First-principles data

formula	case	functional	remark	Eb(solute–V_Mo), neighbouring pair, positive for attraction [eV]	activation energy offset from molybdenum self-diffusion by vacancy hopping (migration energy difference minus vacancy binding energy) [eV]
Ti at an Mo site in a-MoN	mean value over the sites sampled	RPBE on r²SCAN geometries	not checked against measurements; a learned potential made the glass; only 2 sites gave a value; sites were chosen for an easy hop of the host's atom	0.12	-0.53